First-principles data

Formula  Case  Method  Remark  Initial-state contribution to the O 1s binding energy shift from the average over O atoms in the defect-free film [eV]  Initial-state O 1s core-level shift (CLS) from the same atom's binding energy in the pristine structure [eV]
InGaZnO₄ in the amorphous state  O atom (bonded to 2 Ga and 1 Zn; 2.96 Å from the defect) at an O vacancy (charge 0; the missing O was bonded to 1 In, 1 Ga and 1 Zn; nearest metals In at 1.6 Å, Ga at 1.7 Å, Zn at 2.2 Å, Zn at 3.0 Å and Ga at 3.6 Å)  r²SCAN  not checked against measurements; a learned potential made the glass; with the core hole its sign may differ  0.03  0.03
amorphous indium gallium zinc oxide with an atomic ratio of In:Ga:Zn = 2:1:1  O atom (bonded to 1 In and 2 Ga; 3.27 Å from the defect) at an O vacancy (charge 0; the missing O was bonded to 1 Ga and 2 Zn; nearest metals Ga at 1.6 Å, Zn at 1.6 Å, Zn at 2.8 Å, Zn at 3.0 Å and Zn at 3.3 Å)  r²SCAN  not checked against measurements; a learned potential made the glass; with the core hole its sign may differ  0.04  -0.20
amorphous indium gallium zinc oxide with an atomic ratio of In:Ga:Zn = 3:1:2  O atom (bonded to 1 In, 1 Ga and 1 Zn; 3.43 Å from the defect) at an O vacancy holding one H (charge -1; as H on metal; the missing O was bonded to 3 In; nearest metals In at 1.5 Å, In at 2.2 Å, Ga at 2.5 Å, In at 2.7 Å and In at 3.5 Å)  r²SCAN  not checked against measurements; a learned potential made the glass; it may ionize in a larger cell; metals trap two of the electrons, and in HSE06 such forms are almost never as stable as charge +1; includes a lasting rearrangement of the glass; without the cell's charged background, about 0.2 eV higher per unit of positive charge; with the core hole its sign may differ  0.03  0.18
amorphous indium gallium zinc oxide with an atomic ratio of In:Ga:Zn = 1:1:2  O atom (bonded to 2 In and 2 Zn; 2.63 Å from the defect) at an O vacancy (charge 0; the missing O was bonded to 2 Ga and 1 Zn; nearest metals Ga at 1.4 Å, Ga at 1.4 Å, Zn at 2.1 Å, In at 3.1 Å and Zn at 3.2 Å)  r²SCAN  not checked against measurements; a learned potential made the glass; with the core hole its sign may differ  0.04  0.22
amorphous indium zinc oxide with an atomic In:Zn ratio of 1:1  O atom (bonded to 3 In and 1 Zn; 3.35 Å from the defect) at an O vacancy (charge +2; the missing O was bonded to 3 In and 1 Zn; nearest metals Zn at 2.1 Å, In at 2.2 Å, In at 2.5 Å, In at 2.7 Å and Zn at 3.4 Å)  r²SCAN  not checked against measurements; a learned potential made the glass; without the cell's charged background, about 0.2 eV higher per unit of positive charge; with the core hole its sign may differ  -0.24  -0.03
amorphous indium gallium oxide with an atomic In:Ga ratio of 3:1  O atom (bonded to 4 In; 2.49 Å from the defect) at interstitial H (charge -1; as H on metal; nearest metals In at 1.8 Å, In at 1.9 Å, Ga at 3.1 Å, In at 3.2 Å and In at 3.4 Å)  r²SCAN  not checked against measurements; a learned potential made the glass; usually not the lowest form at this charge; includes a lasting rearrangement of the glass; without the cell's charged background, about 0.2 eV higher per unit of positive charge; with the core hole its sign may differ  0.28  0.09
amorphous indium gallium zinc oxide with an atomic ratio of In:Ga:Zn = 4:2:3  O atom (bonded to 2 In and 1 Ga; 2.63 Å from the defect) at interstitial H (charge -1; as H on metal; nearest metals In at 1.8 Å, In at 2.0 Å, Ga at 2.1 Å, In at 2.6 Å and In at 3.5 Å)  r²SCAN  not checked against measurements; a learned potential made the glass; usually not the lowest form at this charge; without the cell's charged background, about 0.2 eV higher per unit of positive charge; with the core hole its sign may differ  -0.23  -0.28
amorphous indium gallium zinc oxide with an atomic ratio of In:Ga:Zn = 1:3:6  O atom (bonded to 1 In, 1 Ga and 2 Zn; 3.20 Å from the defect) at an O vacancy holding one H (charge -1; as H on metal; the missing O was bonded to 1 In, 1 Ga and 1 Zn; nearest metals Ga at 2.1 Å, Zn at 2.3 Å, Zn at 3.1 Å, In at 3.4 Å and Zn at 3.5 Å)  r²SCAN  not checked against measurements; a learned potential made the glass; it may ionize in a larger cell; metals trap two of the electrons, and in HSE06 such forms are almost never as stable as charge +1; without the cell's charged background, about 0.2 eV higher per unit of positive charge; with the core hole its sign may differ  0.18  0.17
amorphous indium gallium zinc oxide with an atomic ratio of In:Ga:Zn = 1:4:1  O atom (bonded to 3 Ga; 3.21 Å from the defect) at interstitial H (charge -1; as H on metal; nearest metals Ga at 1.6 Å, Ga at 2.2 Å, Ga at 3.2 Å, Ga at 3.3 Å and In at 3.4 Å)  r²SCAN  not checked against measurements; a learned potential made the glass; usually not the lowest form at this charge; includes a lasting rearrangement of the glass; without the cell's charged background, about 0.2 eV higher per unit of positive charge; with the core hole its sign may differ  0.49  0.03